Computed values

Task: estimate the rev-vdW-DF2 result for an ordered monolayer of the phosphonic acid C4H11O3P (R-PO(OH)2 → RPO3H* + H*, R = butyl, H* on a surface anion) on bare wurtzite ZnO(10-10) (2.39 molecules per nm², 2 per cell) (remark: protons moved, so the layer isn't quite the equation's product).
Answer: number of gauche defects in the tails 0 per cell, average number of bonds formed with the substrate 2 per molecule and mean bonding distance between oxygen in the molecule and zinc in the surface 1.95 angstrom

Task: estimate the rev-vdW-DF2 result for an ordered monolayer of the phosphonic acid C8H19O3P (R-PO(OH)2 → RPO3* + H2, R = octyl) on bare Mo(110) (3.58 molecules per nm², 1 per cell).
Answer: number of gauche defects in the tails 0 per cell, average number of bonds formed with the substrate 5 per molecule and mean bonding distance between oxygen in the molecule and molybdenum in the surface 2.25 angstrom

Q: What does rev-vdW-DF2 give for an ordered monolayer of the phosphonic acid C18H39O3P (R-PO(OH)2 → RPO3H* + ½ H2, R = octadecyl) on pristine (111) facet of Au (molecular coverage 3.92 nm⁻², 2 per periodic cell) (remark: without the herringbone reconstruction)?
A: The number of gauche defects in the tails is 0 per cell, the average number of bonds formed with the substrate is 2 per molecule and the mean bonding distance between oxygen in the molecule and gold in the surface is 2.30 angstrom.

Q: What does rev-vdW-DF2 give for an ordered monolayer of the thiol C11H24OS (R-SH → RS* + ½ H2, R = 11-hydroxyundecyl) on pristine (100) facet of Cu (molecular coverage 5.26 nm⁻², 2 per periodic cell) (remark: without the metal adatoms that real thiolates bind)?
A: The number of gauche defects in the tails is 0 per cell, the average number of bonds formed with the substrate is 4 per molecule and the mean bonding distance between sulfur in the molecule and copper in the surface is 2.42 angstrom.

Task: estimate the rev-vdW-DF2 result for an ordered monolayer of the thiol C12H26S (R-SH → RS* + H*, R = dodecyl, H* on a surface anion) on bare monoclinic HfO2(001) (2.53 molecules per nm², 2 per cell) (remark: includes a rearrangement of the surface).
Answer: number of gauche defects in the tails 0 per cell, average number of bonds formed with the substrate 1.5 per molecule and mean bonding distance between sulfur in the molecule and hafnium in the surface 2.65 angstrom

Task: estimate the rev-vdW-DF2 result for an ordered monolayer of the carboxylic acid C5H10O2 (R-COOH → RCOO* + H*, R = butyl, H* on a surface anion) on TiO₂(101) (anatase, clean surface) (molecular coverage 3.45 nm⁻², 2 per periodic cell).
Answer: number of gauche defects in the tails 0 per cell, average number of bonds formed with the substrate 1.5 per molecule and mean bonding distance between oxygen in the molecule and titanium in the surface 2.04 angstrom

Task: estimate the rev-vdW-DF2 result for an ordered monolayer of the carboxylic acid C9H18O2 (R-COOH → RCOO* + ½ H2, R = octyl) on pristine (110) facet of W (molecular coverage 4.72 nm⁻², 1 per periodic cell).
Answer: number of gauche defects in the tails 0 per cell, average number of bonds formed with the substrate 2 per molecule and mean bonding distance between oxygen in the molecule and tungsten in the surface 2.11 angstrom

Task: estimate the rev-vdW-DF2 result for an ordered monolayer of the thiol C12H23F3S (R-SH → RS* + H*, R = 12,12,12-trifluorododecyl, H* on a surface anion) on pristine (0001) face of the α polymorph of Al₂O₃ (molecular coverage 3.83 nm⁻², 3 per periodic cell) (remark: includes a rearrangement of the surface; a surface atom has sunk, which raises the work function, and another form may be as low).
Answer: number of gauche defects in the tails 0 per cell, average number of bonds formed with the substrate 1 per molecule and mean bonding distance between sulfur in the molecule and aluminum in the surface 2.22 angstrom

Q: What does rev-vdW-DF2 give for an ordered monolayer of the sulfonic acid C8H18O3S (R-SO3H → RSO3* + ½ H2, R = octyl) on pristine (0001) facet of Ru (molecular coverage 4.54 nm⁻², 2 per periodic cell)?
A: The number of gauche defects in the tails is 0 per cell, the average number of bonds formed with the substrate is 3 per molecule and the mean bonding distance between oxygen in the molecule and ruthenium in the surface is 2.21 angstrom.

Q: What does rev-vdW-DF2 give for an ordered monolayer of the carboxylic acid C11H5F17O2 (R-COOH → RCOO* + H*, R = 1H,1H,2H,2H-perfluorodecyl, H* on a surface anion) on uncoated Cu₂O(111) substrate (molecular coverage 1.61 nm⁻², 1 per periodic cell) (remark: a non-stoichiometric surface may be more stable; protons moved, so the layer isn't quite the equation's product; includes a rearrangement of the surface; the reference surface relaxed to a lower form)?
A: The number of gauche defects in the tails is 0 per cell, the average number of bonds formed with the substrate is 1 per molecule and the O_ads–Cu_surf bond distance is 1.87 angstrom.

Task: estimate the rev-vdW-DF2 result for an ordered monolayer of the alkene C6H12 (Si-H* + R-CH=CH2 → Si-CH2CH2R*, R = butyl) on Si(100)-(2×1), with one H on each dimer atom (3.38 molecules per nm², 2 per cell).
Answer: number of gauche defects in the tails 0 per cell, average number of bonds formed with the substrate 1 per molecule and mean bonding distance between carbon in the molecule and silicon in the surface 1.91 angstrom

Q: What does rev-vdW-DF2 give for an ordered monolayer of the phosphonic acid C12H27O3P (R-PO(OH)2 → RPO3H* + ½ H2, R = dodecyl) on pristine (0001) facet of Co (molecular coverage 3.17 nm⁻², 1 per periodic cell)?
A: The number of gauche defects in the tails is 0 per cell, the average number of bonds formed with the substrate is 2 per molecule and the mean bonding distance between oxygen in the molecule and cobalt in the surface is 2.00 angstrom.

Task: estimate the rev-vdW-DF2 result for an ordered monolayer of the sulfonic acid C12H26O3S (R-SO3H → RSO3* + H*, R = dodecyl, H* on a surface anion) on unmodified WO₃(001) in the monoclinic phase (molecular coverage 1.84 nm⁻², 1 per periodic cell) (remark: protons moved, so the layer isn't quite the equation's product).
Answer: number of gauche defects in the tails 0 per cell, average number of bonds formed with the substrate 1 per molecule and O_ads–W_surf bond distance 2.26 angstrom

Q: What does rev-vdW-DF2 give for an ordered monolayer of the phosphonic acid C4H11O3P (R-PO(OH)2 → RPO3H* + ½ H2, R = butyl) on pristine (111) facet of Ag (molecular coverage 3.97 nm⁻², 2 per periodic cell)?
A: The number of gauche defects in the tails is 0 per cell, the average number of bonds formed with the substrate is 3 per molecule and the mean bonding distance between oxygen in the molecule and silver in the surface is 2.38 angstrom.

Q: What does rev-vdW-DF2 give for an ordered monolayer of the thiol C12H26S (R-SH → RS* + ½ H2, R = dodecyl) on pristine (110) facet of Ta (molecular coverage 4.35 nm⁻², 1 per periodic cell)?
A: The number of gauche defects in the tails is 0 per cell, the average number of bonds formed with the substrate is 4 per molecule and the mean bonding distance between sulfur in the molecule and tantalum in the surface is 2.59 angstrom.

Task: estimate the rev-vdW-DF2 result for an ordered monolayer of the silanetriol C8H20O3Si (O-H* + R-Si(OH)3 → O-Si(OH)2R* + H2O, R = octyl) on α-cristobalite SiO₂(101) surface with 4.9 single silanol groups per nm² (molecular coverage 2.45 nm⁻², 1 per periodic cell) (remark: the silanes aren't cross-linked).
Answer: number of gauche defects in the tails 0 per cell, average number of bonds formed with the substrate 1 per molecule and Si_ads–O_surf bond distance 1.66 angstrom